DFT results

According to harmonic transition-state theory on r²SCAN+rVV10//rev-vdW-DF2, MoCl4(ads) → MoCl3(ads) + Cl(ads) on the Mo(321) surface (remark: the same calculation in rev-vdW-DF2 missed its lab check on barriers; it probably has a faster way to split; a reactant or product has no intact minimum; further bonds break past the saddle) has a log10 of the forward rate coefficient in s⁻¹ at 200 °C of 11.9, a log10 of the forward rate coefficient in s⁻¹ at 300 °C of 12.0, a log10 of the forward rate coefficient in s⁻¹ at 400 °C of 12.0 and a log₁₀ of the surface reaction probability per collision from the gas phase at 300 °C of 0.0.

According to harmonic transition-state theory on RPBE//rev-vdW-DF2, CH3C(C)CH(ads) → CH3C(C)C(ads) + H(ads) on the Ni(111) surface has a log10 of the forward rate coefficient in s⁻¹ at 200 °C of 5.3, a log10 of the forward rate coefficient in s⁻¹ at 300 °C of 6.7, a log10 of the forward rate coefficient in s⁻¹ at 400 °C of 7.7 and a log₁₀(k_−1/s⁻¹), reverse step, per site with θ = 1 for each reacting adsorbate, T = 300 °C of 7.5.

At the harmonic transition-state theory on r²SCAN+rVV10//rev-vdW-DF2 level, surface decomposition of SiH2Br2* to SiHBr2* + H* on the Si termination of Mo3Si(110) (remark: the same calculation in rev-vdW-DF2 missed its lab check on barriers; it probably has a faster way to split) shows a log10 of the forward rate coefficient in s⁻¹ at 200 °C of 10.8, a log10 of the forward rate coefficient in s⁻¹ at 300 °C of 11.3, a log10 of the forward rate coefficient in s⁻¹ at 400 °C of 11.7, a log₁₀(k_−1/s⁻¹), reverse step, per site with θ = 1 for each reacting adsorbate, T = 300 °C of 13.1 and a log₁₀ of the surface reaction probability per collision from the gas phase at 300 °C of 0.0.

According to harmonic transition-state theory on r²SCAN+rVV10//rev-vdW-DF2, Ta(NH)Br2(ads) → Ta(NH)Br(ads) + Br(ads) on ε-TaN(10-11) (N termination) (remark: the same calculation in rev-vdW-DF2 missed its lab check on barriers; the saddle is mainly another motion than the bond's breaking) has a log10 of the forward rate coefficient in s⁻¹ at 200 °C of 6.4, a log10 of the forward rate coefficient in s⁻¹ at 300 °C of 7.4, a log10 of the forward rate coefficient in s⁻¹ at 400 °C of 8.1 and a log₁₀(k_−1/s⁻¹), reverse step, per site with θ = 1 for each reacting adsorbate, T = 300 °C of 5.9.

According to harmonic transition-state theory on r²SCAN+rVV10//rev-vdW-DF2, BHF(ads) → BH(ads) + F(ads) on the Ir(111) surface (remark: the same calculation in rev-vdW-DF2 missed its lab check on barriers; only an estimate, as no saddle converged) has a log10 of the forward rate coefficient in s⁻¹ at 200 °C of 4.0, a log10 of the forward rate coefficient in s⁻¹ at 300 °C of 5.4, a log10 of the forward rate coefficient in s⁻¹ at 400 °C of 6.4 and a log₁₀(k_−1/s⁻¹), reverse step, per site with θ = 1 for each reacting adsorbate, T = 300 °C of 9.4.

At the harmonic transition-state theory on optB88-vdW//rev-vdW-DF2 level, CH3C(CH2)OH(ads) → CH3C(CH)OH(ads) + H(ads) on CoAl(110) with mixed Al/Co termination (remark: the same calculation in rev-vdW-DF2 missed its lab check on barriers) shows a log10 of the forward rate coefficient in s⁻¹ at 200 °C of 11.4, a log10 of the forward rate coefficient in s⁻¹ at 300 °C of 11.7, a log10 of the forward rate coefficient in s⁻¹ at 400 °C of 12.0, a log₁₀(k_−1/s⁻¹), reverse step, per site with θ = 1 for each reacting adsorbate, T = 300 °C of 7.7 and a log₁₀ of the surface reaction probability per collision from the gas phase at 300 °C of 0.0.

According to harmonic transition-state theory on rev-vdW-DF2, the bond scission of adsorbed SiCl3CH3 that gives CH3* and SiCl3* on the Si-terminated (111) surface of NiSi2 (remark: this method missed its lab check on barriers) has a log10 of the forward rate coefficient in s⁻¹ at 200 °C of -6.1, a log10 of the forward rate coefficient in s⁻¹ at 300 °C of -2.8, a log10 of the forward rate coefficient in s⁻¹ at 400 °C of -0.4, a log₁₀(k_−1/s⁻¹), reverse step, per site with θ = 1 for each reacting adsorbate, T = 300 °C of -9.2 and a log₁₀ of the surface reaction probability per collision from the gas phase at 300 °C of -15.7.

According to harmonic transition-state theory on optB88-vdW//rev-vdW-DF2, Al(CH3)* dissociation into Al* and CH3* on Cu(111) (remark: the same calculation in rev-vdW-DF2 missed its lab check on barriers) has a log10 of the forward rate coefficient in s⁻¹ at 200 °C of -3.1, a log10 of the forward rate coefficient in s⁻¹ at 300 °C of -0.4, a log10 of the forward rate coefficient in s⁻¹ at 400 °C of 1.5 and a log₁₀(k_−1/s⁻¹), reverse step, per site with θ = 1 for each reacting adsorbate, T = 300 °C of 11.1.

At the harmonic transition-state theory on optB88-vdW//rev-vdW-DF2 level, Al(CH3)Br(ads) → Al(CH3)(ads) + Br(ads) on Al3Sc(111) with mixed Al/Sc termination (remark: the same calculation in rev-vdW-DF2 missed its lab check on barriers) shows a log10 of the forward rate coefficient in s⁻¹ at 200 °C of 10.9, a log10 of the forward rate coefficient in s⁻¹ at 300 °C of 11.2, a log10 of the forward rate coefficient in s⁻¹ at 400 °C of 11.4 and a log₁₀(k_−1/s⁻¹), reverse step, per site with θ = 1 for each reacting adsorbate, T = 300 °C of 10.7.

At the harmonic transition-state theory on RPBE//rev-vdW-DF2 level, the reaction CH2CO* → CHCO* + H* on Ru(10-11) shows a log10 of the forward rate coefficient in s⁻¹ at 200 °C of 8.3, a log10 of the forward rate coefficient in s⁻¹ at 300 °C of 9.1, a log10 of the forward rate coefficient in s⁻¹ at 400 °C of 9.8, a log₁₀(k_−1/s⁻¹), reverse step, per site with θ = 1 for each reacting adsorbate, T = 300 °C of 6.4 and a log₁₀ of the surface reaction probability per collision from the gas phase at 300 °C of 0.0.

According to harmonic transition-state theory on optB88-vdW//rev-vdW-DF2, the reaction Ta(CH3)3Cl* → Ta(CH3)3* + Cl* on Al-terminated Al3Ta(110) (remark: the same calculation in rev-vdW-DF2 missed its lab check on barriers) has a log10 of the forward rate coefficient in s⁻¹ at 200 °C of 8.1, a log10 of the forward rate coefficient in s⁻¹ at 300 °C of 9.0, a log10 of the forward rate coefficient in s⁻¹ at 400 °C of 9.6 and a log₁₀(k_−1/s⁻¹), reverse step, per site with θ = 1 for each reacting adsorbate, T = 300 °C of 10.5.

At the harmonic transition-state theory on r²SCAN+rVV10//rev-vdW-DF2 level, the reaction Ni(tmeda)Cl2* + Al* → Ni(tmeda)Cl* + AlCl* on Al/Ni-terminated NiAl(110) (tmeda: tetramethylethylenediamine) (remark: the same calculation in rev-vdW-DF2 missed its lab check on barriers) shows a 200 °C forward rate constant per site at unit coverages, log10(k/s⁻¹) of 9.8, a 300 °C forward rate constant per site at unit coverages, log10(k/s⁻¹) of 10.3, a 400 °C forward rate constant per site at unit coverages, log10(k/s⁻¹) of 10.7 and a log₁₀(k_−1/s⁻¹), reverse step, per site with θ = 1 for each reacting adsorbate, T = 300 °C of -5.9.

At the harmonic transition-state theory on rev-vdW-DF2 level, the reaction chain-C6* → 2 CCC* on Ni/Si-terminated NiSi(111) (chain-C6: a chain of bare carbon atoms) (remark: this method missed its lab check on barriers; the surface itself rearranges; the barrier may be too low, as DFT didn't follow the whole path) shows a log10 of the forward rate coefficient in s⁻¹ at 200 °C of -2.7, a log10 of the forward rate coefficient in s⁻¹ at 300 °C of 0.2, a log10 of the forward rate coefficient in s⁻¹ at 400 °C of 2.2 and a log₁₀(k_−1/s⁻¹), reverse step, per site with θ = 1 for each reacting adsorbate, T = 300 °C of -6.1.

At the harmonic transition-state theory on optB88-vdW//rev-vdW-DF2 level, the reaction SiH3SiH* → SiH3* + SiH* on Si/Ti-terminated C54-TiSi2(131) (axes a < b < c) (remark: the same calculation in rev-vdW-DF2 missed its lab check on barriers; an adsorbate has partly split) shows a log10 of the forward rate coefficient in s⁻¹ at 200 °C of 11.8, a log10 of the forward rate coefficient in s⁻¹ at 300 °C of 11.9 and a log10 of the forward rate coefficient in s⁻¹ at 400 °C of 12.1.

According to harmonic transition-state theory on rev-vdW-DF2, bond cleavage in Mo(NH)Br* yielding Mo(NH)* and Br* on the Mo/N-terminated (001) facet of β-phase Mo2N (remark: this method missed its lab check on barriers; the saddle has no imaginary mode on a rigid slab; the program warned about an electronic state) has a log10 of the forward rate coefficient in s⁻¹ at 200 °C of 5.2, a log10 of the forward rate coefficient in s⁻¹ at 300 °C of 6.5 and a log10 of the forward rate coefficient in s⁻¹ at 400 °C of 7.5.

According to harmonic transition-state theory on r²SCAN+rVV10//rev-vdW-DF2, the reaction CH2CHCHC* → CHCHCHC* + H* on Si-terminated tetragonal WSi2(112) (remark: the same calculation in rev-vdW-DF2 missed its lab check on barriers; the surface itself rearranges) has a log10 of the forward rate coefficient in s⁻¹ at 200 °C of -1.9, a log10 of the forward rate coefficient in s⁻¹ at 300 °C of 0.7 and a log10 of the forward rate coefficient in s⁻¹ at 400 °C of 2.5.